Simulation summary

At the r²SCAN level, rhombohedral ZnCd4O5 (R3m) (for T = 300 K) shows a force from third-order IFCs as % of that from second-order IFCs at classical thermal displacements of 25, a percent of heat-carrying phonon scattering due to four-phonon processes of 19 and a percentage contribution of tunneling to thermal conductivity of 3.
At the r²SCAN level, monoclinic NiSrLi2H6 (C2/m) shows a fixed-lattice dE_VBM/dT at room temperature of 0.13 meV/K, a zero-point shift ΔE_VBM without lattice expansion of 217 meV and a VB edge energy shift ΔEv at room temperature excluding lattice expansion of 234 meV.
According to r²SCAN, A15 PtNb3 has a one-dimensional rms displacement of Nb atoms at 298 K of 0.073 Å and a one-dimensional rms displacement of Pt atoms at 298 K of 0.083 Å.
At the r²SCAN level, Ru 3d core-level photoemission in cubic SRO (Pm-3m) (reference: ruthenium, in space group 194) shows a Fermi-referenced EB of 281.05 eV, a BE shift of 1.05 eV, a core-level shift excluding final-state screening of 1.44 eV and a screening contribution to ΔEB of -0.39 eV.